Formula	Symmetry	Theory	Result
Br2FTlV	#123	r2SCAN+U+rVV10	nearest neighbours (V–F) 2.03 Å; nearest neighbours (V–Br) 2.68 Å; nearest neighbours (Tl–Br) 3.36 Å
Ag3Sc3Te8Ti	#166	r2SCAN+rVV10	nearest neighbours (Ti–Te) 2.83 Å; nearest neighbours (Sc–Te) 2.92 Å; nearest neighbours (Ag–Te) 2.99 Å
P2Ra	#14	r2SCAN+rVV10	nearest neighbours (P–P) 2.20 Å; nearest neighbours (Ra–P) 3.33 Å
Cl8Co2Rb3	#166	r2SCAN+U+rVV10	nearest neighbours (Co–Cl) 2.21 Å; nearest neighbours (Rb–Cl) 3.16 Å